| Compound | Symmetry | Case | Functional | Remark | Result |
|---|---|---|---|---|---|
| B3 aluminum phosphide | - | Ga dopant on an Al site, electrically neutral, 1x10^20 defects/cc | r²SCAN + T-matrix and Boltzmann transport | this method missed its lab check | lattice thermal conductivity at 300 K (with only the defect's mass change) 64.2 W/(m K); lattice thermal conductivity at 300 K (with only the defect's force-constant change) 105 W/(m K) |
| alpha-gallium oxide | R$\bar{3}$c | Zr dopant on a Ga site, charge +1, defect conc. 1E20 cm-3, w/o free-carrier scattering | HSE06 (partly with r²SCAN force constants) + T-matrix and Boltzmann transport | the same calculation in r2SCAN missed its lab check on dopants that give free carriers; the defect's scattering is probably a little low | lattice thermal conductivity at 300 K (perpendicular to c) 13.4 W/(m K); lattice thermal conductivity at 300 K (along c) 14.5 W/(m K) |
| 4H-silicon carbide | P6$_3$mc | Hf dopant on a Si site, polytype 4H, Si_k site, neutral charge state, directional average | HSE06 (partly with r²SCAN force constants) + T-matrix and Boltzmann transport | the same calculation in r2SCAN missed its lab check; rough, as it's largely extrapolated to long waves; from a small supercell, whose images affect the defect strongly | lattice thermal conductivity at 300 K (1e21 defects/cm³) 39.6 W/(m K) |
| Si (silicon) | - | interstitial Cr, charge state +1, 5 unpaired electrons, free-carrier scattering neglected | HSE06 (partly with r²SCAN force constants) + T-matrix and Boltzmann transport | the same calculation in r2SCAN missed its lab check on dopants that give free carriers; leaves out scattering by the defect's spin or reorientation | lattice thermal conductivity at 300 K (1e17 defects/cm³) 174 W/(m K); lattice thermal conductivity at 300 K (1e18 defects/cm³) 170 W/(m K); lattice thermal conductivity at 300 K (1e19 defects/cm³) 149 W/(m K); lattice thermal conductivity at 300 K (1e20 defects/cm³) 91.6 W/(m K); lattice thermal conductivity at 300 K (1e21 defects/cm³) 38.0 W/(m K) |
| ZnInGaO$_4$ (indium gallium zinc oxide) | R3m | Be dopant on a Ga site, modeled as ordered, q = -1 defects at 1E20/cm³, no phonon scattering by electrons or holes | HSE06 (partly with r²SCAN force constants) + T-matrix and Boltzmann transport | the same calculation in r2SCAN missed its lab check on dopants that give free carriers; the defect's scattering is probably a little low; the real, disordered material conducts heat much less well | lattice thermal conductivity at 300 K (perpendicular to c) 23.8 W/(m K); lattice thermal conductivity at 300 K (along c) 17.6 W/(m K) |
| zinc-blende GaAs | F-43m | P on Ga's site, charge +2, no free-carrier scattering, 1e20 defects/cm³ | HSE06 (partly with r²SCAN force constants) + T-matrix and Boltzmann transport | the same calculation in r2SCAN missed its lab check on dopants that give free carriers | lattice thermal conductivity at 300 K (with only the defect's mass change) 41.1 W/(m K) |
| wurtzite GaN | P63mc | interstitial Li, charge +1, no free-carrier scattering, 1e20 defects/cm³ | HSE06 (partly with r²SCAN force constants) + T-matrix and Boltzmann transport | the same calculation in r2SCAN missed its lab check on dopants that give free carriers; the defect's scattering is probably a little low | lattice thermal conductivity at 300 K (perpendicular to c) 165 W/(m K); lattice thermal conductivity at 300 K (along c) 160 W/(m K) |
| C | Fd-3m | interstitial As, charge +1, 2 unpaired electrons, no free-carrier scattering | HSE06 (partly with r²SCAN force constants) + T-matrix and Boltzmann transport | the same calculation in r2SCAN missed its lab check on dopants that give free carriers; leaves out scattering by the defect's spin or reorientation; from a small supercell, whose images affect the defect strongly | lattice thermal conductivity at 300 K (1e17 defects/cm³) 2570 W/(m K); lattice thermal conductivity at 300 K (1e18 defects/cm³) 2270 W/(m K); lattice thermal conductivity at 300 K (1e19 defects/cm³) 1320 W/(m K); lattice thermal conductivity at 300 K (1e20 defects/cm³) 413 W/(m K) |